1. PbGe3Si2N8 in Pm: GLLB-SC (remark: doubtful) hole eff. mass (directional harmonic avg.) 2.036 mₑ
2. Sc3GaO6 in R3, #146, +3% biaxial strain in the (11-20) plane, other dimensions held: revTPSS (remark: doubtful) hole eff. mass (directional harmonic avg.) 1.320 mₑ
3. WMo3S8 in P-6m2, #187, -1% biaxial strain in the (0001) plane: PBE hole eff. mass (directional harmonic avg.) 0.738 mₑ
4. TiSiC2 in P3m1, #156: PBEsol hole eff. mass (directional harmonic avg.) 1.439 mₑ, G_Hill 75.45 GPa, VRH-averaged elastic modulus E 199.9 GPa, C11 340.1 GPa, C12 120.7 GPa
5. LaLuO3 in Pnma: PBE hole eff. mass (directional harmonic avg.) 1.047 mₑ
6. GeIn3SbS7 in P3m1: rVV10 (remark: doubtful: the gap is so narrow that the bands may be inverted) hole eff. mass (directional harmonic avg.) 0.479 mₑ
7. SnSi3C4 in Amm2, #38, -1.6% uniaxial strain along [100]: r2SCAN hole eff. mass (directional harmonic avg.) 0.458 mₑ, strain energy 3.878 meV/atom, uniaxial normal stress (compression negative) -6.592 GPa
8. SrMg2As2 in P-3m1, #164: PBE hole eff. mass (directional harmonic avg.) 0.247 mₑ
9. Cs3ScCl6 in Fm-3m, #225, on the lattice of Rb3ScCl6: SCAN (remark: doubtful) hole eff. mass (directional harmonic avg.) 3.324 mₑ
10. HfPtS2Se2 in P2/m: LDA hole eff. mass (directional harmonic avg.) 0.478 mₑ
11. Cu2InGaO4 in P-3m1: PW91 (remark: doubtful) hole eff. mass (directional harmonic avg.) 3.138 mₑ
12. K2NiF4-type Sr2MnO4, +2.25% shear strain between [100] and [001]: LDA (remark: doubtful) hole eff. mass (directional harmonic avg.) 2.909 mₑ
13. Na4GeCS6 in Cm, #8: PBE+D3(BJ) hole eff. mass (directional harmonic avg.) 3.034 mₑ
14. Sn2ZrGeO8 in Pmm2, #25: PBE (remark: doubtful) hole eff. mass (directional harmonic avg.) 1.805 mₑ
15. 6H-ZnS in P63mc, #186, -1.5% biaxial strain in the (0001) plane: GLLB-SC hole eff. mass (directional harmonic avg.) 0.475 mₑ; vs experiment: unstrained ZnS (wurtzite, P63mc): hole mass = 0.6 m_e
16. LiAsO2 in P4mm, #99: LDA (remark: doubtful) hole eff. mass (directional harmonic avg.) 1.091 mₑ
17. HfZrO4 in Cmmm, #65, +1% biaxial strain in the (001) plane: GLLB-SC hole eff. mass (directional harmonic avg.) 2.325 mₑ
18. Li4Ti2SiGeO10 in P-4m2, #115, +2.4% biaxial strain in the (001) plane: PBEsol hole eff. mass (directional harmonic avg.) 1.481 mₑ, strain energy 6.170 meV/atom, average in-plane normal stress (+ tensile, − compressive) 3.948 GPa
19. In2Ga3Al3N8 in Pm, #6, -3% biaxial strain in the (001) plane, other dimensions held: r2SCAN hole eff. mass (directional harmonic avg.) 0.681 mₑ, strain energy 32.28 meV/atom, average in-plane normal stress (+ tensile, − compressive) -14.91 GPa
20. cubic perovskite YAlO3: r2SCAN hole eff. mass (directional harmonic avg.) 0.766 mₑ
21. Mg2Zn2Se3Te in P3m1, #156: PBE hole eff. mass (directional harmonic avg.) 0.438 mₑ
22. zinc-blende CdS in F-43m, +1.5% biaxial strain in the (111) plane: TPSS hole eff. mass (directional harmonic avg.) 0.341 mₑ, strain energy 3.347 meV/atom, average in-plane normal stress (+ tensile, − compressive) 1.364 GPa; vs experiment: unstrained CdS (P63mc): hole mass = 0.8 m_e (300 K)
23. Hf2ZrTiO8 in P-42m, #111, +1.5% uniaxial strain along [100], other dimensions held: LDA (remark: doubtful) hole eff. mass (directional harmonic avg.) 2.304 mₑ
24. Zn7HgS8 in P3m1: GLLB-SC hole eff. mass (directional harmonic avg.) 0.459 mₑ
25. Rb2CO3 in P63/mcm: PBEsol hole eff. mass (directional harmonic avg.) 2.684 mₑ
26. InGaO3 in Cm, #8, +3% biaxial strain in the (100) plane: PBE (remark: doubtful) hole eff. mass (directional harmonic avg.) 2.379 mₑ
27. CdF2 in P6222, #180: PBEsol hole eff. mass (directional harmonic avg.) 1.986 mₑ
28. Ni4SiGeO8 in F-43m, #216, -4.5% biaxial strain in the (001) plane: PBE (remark: doubtful) hole eff. mass (directional harmonic avg.) 1.467 mₑ
29. nitratine (NaNO3) in R-3c, #167, at 2 GPa: r2SCAN (remark: doubtful) hole eff. mass (directional harmonic avg.) 6.565 mₑ
30. GeSi7C8 in P3m1: r2SCAN hole eff. mass (directional harmonic avg.) 0.598 mₑ
31. Cs2Y2S3O in Pm, #6: MS2 (remark: doubtful) hole eff. mass (directional harmonic avg.) 0.750 mₑ
32. BiSb3S6, two-dimensional (2D) nanosheet: GLLB-SC hole eff. mass (directional harmonic avg.) 1.648 mₑ